DFT results

Task: estimate the r²SCAN result for Sc2Co3Ir [R-3m].
Answer: plasma frequency 3.58 eV, Fermi velocity vF (rms) 3.14 ×10⁵ m/s, product of resistivity and mean free path 13.9 ×10⁻¹⁶ Ω m², minimum plasma energy ħω_p 3.49 eV, highest plasma frequency ωp in any direction 3.62 eV and resistivity scaling figure of merit ρλ for the best axis 13.7 ×10⁻¹⁶ Ω m²

Task: estimate the r²SCAN result for Ta3VMo4 [P4/mmm].
Answer: electric field gradient Vzz at V -0.70 ×10²¹ V/m², vanadium electric field gradient (EFG) asymmetry parameter 0.00, absolute value of eQV_zz/h at the vanadium nucleus 0.885 MHz and highest pure quadrupole resonance frequency of vanadium 0.190 MHz

Task: estimate the r²SCAN result for Mn3Ni2RhAs3 [Amm2].
Answer: 4s orbital population per As atom (occupied states) 1.6, centroid of the occupied As 4s PDOS (EF = 0) -12.67 eV, 4p orbital population per As atom (occupied states) 4.0 and centroid of the occupied As 4p PDOS (EF = 0) -5.02 eV

Q: What does r²SCAN give for TiSnAs [P4/nmm]?
A: The C11 is 124 GPa, the C12 is 75.4 GPa, the C13 is 21.3 GPa, the C33 is 102 GPa, the C44 is 35.2 GPa and the C66 is 56.3 GPa.

Q: What does r2SCAN+rVV10 give for Ba2CdBi2 [Cmc21]?
A: The C11 is 65.4 GPa, the C12 is 24.4 GPa, the C13 is 22.7 GPa, the C22 is 49.3 GPa, the C23 is 20.7 GPa and the C33 is 32.7 GPa.

Q: What does r²SCAN give for Ba2SrBiO6 [P-31c]?
A: The g(EF) is 0.67 per eV per atom.

Task: estimate the r2SCAN with spin–orbit coupling result for CrIr3 [Pmmn].
Answer: magnetocrystalline anisotropy energy per unit volume 4.60 MJ/m³ and MAE 1.6 meV per magnetic atom

Q: What does r²SCAN give for Co3Cu [R-3m]?
A: The theoretical electronic band gap is 0.00 eV.

Q: What does r²SCAN give for Sr2MgNi16 [R3m]?
A: The NN Ni–Ni separation is 2.37 Å, the first-neighbor distance r(Mg–Ni) is 2.38 Å and the first-neighbor distance r(Sr–Ni) is 2.95 Å.

Task: estimate the r²SCAN result for La2Ni3Si2 [P21/c].
Answer: average Bader volume of La 22.4 Å^3, average Bader volume of Ni 15.6 Å^3 and average Bader volume of Si 19.1 Å^3

Task: estimate the r²SCAN result for Ca2Ru2C3 [P21/c].
Answer: enthalpy of formation -0.10 eV atom⁻¹

Task: estimate the r²SCAN result for ScRuCu4 [F-43m].
Answer: bare conduction-electron plasma energy Ep 2.45 eV, lowest plasmon energy ħω_pl 7.79 eV, fraction of incident sunlight absorbed by an opaque specimen 34 %, luminous transmittance of a 10 nm thick film 13 % and mean ε2 over 800–2500 nm (interband only, no Drude term) 58